hybrid DFT (HSE06) gives trigonal PbMg5S4Se2 in P3m1, trigonal a computed minimum vertical band gap of 2.440 eV.
DFT (r2SCAN) gives Ba2Lu2O5 in Ima2 a unit cell dimension a of 16.57 Å, a unit-cell edge length b of 6.325 Å, a c-axis lattice parameter of 6.143 Å, a density of 7.270 g cm⁻³, a nearest-neighbor distance averaged over all atoms of 2.256 Å and a shortest Ba–X distance (X in the first shell) of 2.660 Å.
DFT-PBEsol gives monoclinic ordered Hf0.5Zr0.5N in C2/m, monoclinic (-1% (001) biaxial strain) a computed band-gap energy of 0.00 eV.
GFN1-xTB (tight binding) gives tetragonal InGa2AuP4 in P-42m, tetragonal a volume per atom of 23.1 Å^3/atom.
DFT (r2SCAN) gives iridium (+3% (110) biaxial strain) a density of 21.37 g cm⁻³, a nearest-neighbor distance averaged over all atoms of 2.683 Å, a shortest Ir–X distance (X in the first shell) of 2.683 Å, a maximum distance from Ir to its first-shell neighbors of 2.806 Å and an ε_⊥ (normal to the (110) plane) of -1.502 %. As measured, unstrained Ir (fcc, Fm-3m) has a density of 22.55 g/cm³ (298 K).
DFT-PBEsol gives CaScCu2Ge2 in P-3m1 an E_form of -0.60 eV atom⁻¹.
PBEsol+SOC gives monoclinic cerium niobate a N(E) within ~0.4 eV of E_F of 1.294 states/eV per atom, a maximum local spin moment of 0.717 μ_B and a maximum on-site orbital magnetic moment (absolute value) of 0.808 μ_B.
r²SCAN+D3(BJ) gives monoclinic C5H11NO2 in P21/c, monoclinic a min. optical phonon freq. at Γ (imag. as negative) of 23.79 cm⁻¹.
SCAN+rVV10 predicts that tetragonal Zr2AuAl in I4/mmm, tetragonal has an E_form of -0.66 eV atom⁻¹.
DFT (r2SCAN) predicts that monoclinic LiLu2NbO6 in P21/c, monoclinic (-1.6% (010) biaxial strain) (remark: doubtful) has a directionally averaged hole effective mass (harmonic mean) of 2.868 m₀.
DFT-PBEsol predicts that trigonal TiCuAgF8 in P3m1, trigonal has a volume per atom of 12.8 Å^3/atom.
PET-OMAD-S (machine-learned potential) gives monoclinic Cu3PSSe3 in Cm, monoclinic an E_form of -0.19 eV atom⁻¹.